Relaxed structures from a DFT study of one Pb atom on free-standing monolayer 1H-MoTe2 with one Mo vacancy

They can include metastable forms and reference structures, such as a clean host or a free molecule. Learned potentials proposed many of the starting structures, and made any amorphous part.

A slab (Mo20PbTe42), relaxed in r2SCAN+rVV10:
63
Lattice="15.928 3.0653 0 -10.6187 12.2614 0 0 0 18" pbc="T T F"
Te 7.047 2.043 6.318
Te -1.777 5.123 6.328
Te 1.772 5.105 6.347
Te 5.312 5.091 6.338
Te 8.865 5.106 6.333
Te -3.566 8.198 6.32
Te -0.009 8.161 6.319
Te 3.563 8.2 6.324
Te 7.077 8.178 6.331
Te 10.633 8.152 6.325
Te -1.76 11.243 6.322
Te 1.783 11.245 6.341
Te -0.016 14.298 6.336
Te 3.498 2.026 6.392
Te 12.433 5.078 6.379
Te -5.341 11.255 6.366
Te 5.315 11.28 6.392
Te 8.829 11.251 6.37
Te 0.004 1.975 6.644
Te 3.608 14.332 6.645
Te -9.024 11.339 6.755
Mo 8.806 3.051 8.116
Mo -0.006 6.13 8.141
Mo 7.086 6.13 8.121
Mo 10.645 6.112 8.14
Mo -3.549 6.165 8.115
Mo 3.553 6.165 8.114
Mo -1.78 9.195 8.111
Mo 1.755 9.179 8.112
Mo 8.867 9.162 8.121
Mo -3.519 12.27 8.12
Mo 0.005 12.254 8.143
Mo 5.293 3.046 8.155
Mo 12.271 3.049 8.202
Mo -1.823 3.179 8.201
Mo 1.859 3.16 8.233
Mo -5.313 9.204 8.158
Mo 5.329 9.215 8.152
Mo 3.511 12.131 8.235
Mo 7.101 12.164 8.251
Mo -6.992 12.298 8.251
Te 7.068 2.039 9.936
Te 5.317 5.122 9.914
Te 8.849 5.1 9.913
Te -3.53 8.186 9.93
Te -0.017 8.18 9.916
Te 3.545 8.188 9.92
Te 7.096 8.156 9.926
Te 10.638 8.156 9.92
Te -1.769 11.225 9.92
Te 3.563 2.077 10.031
Te 12.392 5.103 9.977
Te -1.809 5.216 9.969
Te 1.813 5.231 9.969
Te 1.695 11.144 9.973
Te 8.92 11.144 9.978
Te -5.204 11.231 9.98
Te 5.304 11.197 10.031
Te -0.115 14.279 9.965
Te 0.007 2.484 10.176
Te -8.465 11.015 10.238
Te 3.167 14.077 10.178
Pb 15.911 3.078 11.682

A slab (Mo20PbTe42), relaxed in r2SCAN+rVV10:
63
Lattice="15.928 3.0653 0 -10.6187 12.2614 0 0 0 18" pbc="T T F"
Te 7.08 2.05 6.236
Te 5.301 5.111 6.216
Te 8.892 5.094 6.248
Te -1.772 5.199 6.239
Te 1.774 5.201 6.181
Te 7.115 8.146 6.236
Te 10.647 8.147 6.217
Te -3.573 8.192 6.232
Te -0.004 8.202 6.21
Te 3.539 8.174 6.219
Te -5.338 11.235 6.153
Te -1.784 11.244 6.23
Te 1.757 11.236 6.178
Te 5.313 11.158 6.161
Te 8.874 11.196 6.182
Te 0.023 14.27 6.16
Te 3.471 2.046 6.257
Te -0.024 2.178 6.354
Te 12.48 5.075 6.361
Te -8.987 11.199 6.389
Te 3.72 14.292 6.395
Mo 12.33 2.9 8.045
Mo 8.913 3.028 8.024
Mo 5.295 3.082 8.01
Mo 1.773 3.277 8.032
Mo 3.534 6.148 8.028
Mo 7.082 6.096 8.02
Mo -3.589 6.158 8.043
Mo 0.044 6.19 8.037
Mo -5.355 9.245 8.004
Mo -1.777 9.191 8.015
Mo 1.755 9.22 8.006
Mo 5.318 9.174 8.007
Mo 8.908 9.181 8.027
Mo 3.553 12.088 8.005
Mo 7.086 12.062 7.996
Mo -7.031 12.202 8.007
Mo -3.591 12.24 8.005
Mo 0.014 12.278 8.011
Mo -1.765 3.296 8.117
Mo 10.624 6.161 8.058
Te -8.955 11.184 9.637
Te 3.706 14.235 9.647
Te 0.024 2.009 9.726
Te 3.5 2.035 9.77
Te 7.071 2.039 9.787
Te 12.397 5.027 9.777
Te 5.306 5.103 9.821
Te 8.85 5.082 9.817
Te -7.065 8.157 9.834
Te -3.593 8.24 9.803
Te 0.016 8.246 9.825
Te 3.541 8.193 9.805
Te 7.096 8.153 9.796
Te -1.789 11.248 9.788
Te 1.76 11.234 9.832
Te 5.32 11.161 9.838
Te 1.789 5.201 9.894
Te -1.768 5.371 9.884
Te 10.616 8.177 9.871
Te -5.336 11.238 9.854
Te -0.013 14.235 9.89
Pb -1.61 3.15 11.847

A slab (Mo20PbTe42), relaxed in r2SCAN+rVV10:
63
Lattice="15.928 3.0653 0 -10.6187 12.2614 0 0 0 18" pbc="T T F"
Te 3.311 14.138 6.138
Te 1.717 11.137 6.304
Te -0.094 14.262 6.31
Te 7.018 2.014 6.426
Te 5.294 5.05 6.447
Te -1.758 5.078 6.446
Te 8.848 5.075 6.409
Te 12.438 5.114 6.37
Te -0.016 8.102 6.416
Te 3.542 8.142 6.413
Te 7.084 8.134 6.397
Te 10.629 8.145 6.389
Te -3.564 8.16 6.417
Te -1.802 11.194 6.394
Te 5.365 11.226 6.372
Te 8.852 11.222 6.44
Te 1.759 5.023 6.491
Te -5.377 11.232 6.481
Te 3.484 1.988 6.55
Te 0.007 1.799 6.816
Te -9.04 11.325 6.811
Mo 12.272 3.042 8.068
Mo 3.489 12.119 8.074
Mo 0.018 12.236 8.137
Mo 8.823 3.011 8.19
Mo -3.559 6.12 8.207
Mo 3.546 6.121 8.23
Mo 7.079 6.104 8.208
Mo 10.649 6.096 8.185
Mo 8.863 9.135 8.196
Mo -1.772 9.155 8.202
Mo 1.742 9.165 8.19
Mo 5.33 9.191 8.19
Mo -3.531 12.237 8.218
Mo 5.294 3.025 8.287
Mo -1.809 3.099 8.29
Mo -0.002 6.097 8.264
Mo -5.313 9.172 8.254
Mo 7.116 12.165 8.29
Mo 1.835 3.089 8.404
Mo -7.01 12.266 8.4
Te 3.791 14.419 9.382
Te 0.018 14.26 9.947
Te 7.109 2.007 10.035
Te 12.375 5.002 9.984
Te 5.326 5.111 10.031
Te 8.864 5.072 9.976
Te -3.526 8.148 10.02
Te 10.625 8.114 9.998
Te -0.003 8.173 10.02
Te 3.547 8.192 9.99
Te 7.079 8.151 9.996
Te -1.725 11.217 9.973
Te 1.768 11.233 9.953
Te 5.243 11.236 9.988
Te -1.818 5.15 10.06
Te 1.81 5.198 10.102
Te 8.894 11.125 10.05
Te -5.192 11.189 10.092
Te 3.585 2.042 10.181
Te -0.02 2.409 10.369
Te -8.516 10.993 10.368
Pb 5.108 15.179 11.862

A slab (Mo20PbTe42), relaxed in r2SCAN+rVV10:
63
Lattice="15.928 3.0653 0 -10.6187 12.2614 0 0 0 18" pbc="T T F"
Te 3.509 2.04 7.227
Te 7.033 2.038 7.197
Te -0.003 2.36 7.176
Te 5.299 5.122 7.212
Te 8.841 5.096 7.213
Te 12.406 5.087 7.227
Te -1.798 5.213 7.152
Te 1.799 5.231 7.157
Te -6.992 8.087 7.158
Te 10.646 8.139 7.196
Te -3.537 8.185 7.2
Te -0.014 8.175 7.199
Te 3.554 8.217 7.197
Te 7.093 8.175 7.214
Te -8.579 11.083 7.177
Te -5.21 11.212 7.151
Te -1.765 11.231 7.201
Te 1.693 11.166 7.154
Te 5.318 11.265 7.226
Te 3.267 14.147 7.177
Te -0.121 14.272 7.155
Pb -0.001 0.002 9.001
Mo 8.794 3.031 9
Mo 12.176 3.007 9
Mo 5.284 3.068 9
Mo -1.834 3.268 9
Mo 1.822 3.278 9
Mo -0.007 6.139 9
Mo 7.077 6.13 9
Mo 10.628 6.11 9
Mo -3.539 6.157 9
Mo 3.536 6.196 9
Mo -5.303 9.199 9
Mo -1.771 9.196 9
Mo 1.743 9.186 9
Mo 5.321 9.216 9
Mo 8.907 9.166 9
Mo 3.397 12.107 9
Mo 7.231 12.109 9
Mo -6.875 12.216 9
Mo -3.522 12.246 9
Mo -0.005 12.256 9
Te 3.509 2.04 10.773
Te 7.033 2.038 10.803
Te -0.003 2.361 10.825
Te 5.299 5.122 10.788
Te 8.841 5.096 10.787
Te 12.405 5.087 10.773
Te -1.798 5.213 10.848
Te 1.799 5.231 10.843
Te -6.992 8.087 10.842
Te 10.646 8.139 10.804
Te -3.536 8.185 10.799
Te -0.014 8.175 10.801
Te 3.554 8.217 10.803
Te 7.093 8.175 10.786
Te -8.578 11.082 10.824
Te -5.209 11.212 10.849
Te -1.765 11.231 10.799
Te 1.693 11.166 10.846
Te 5.319 11.265 10.774
Te 3.267 14.147 10.823
Te -0.121 14.272 10.845
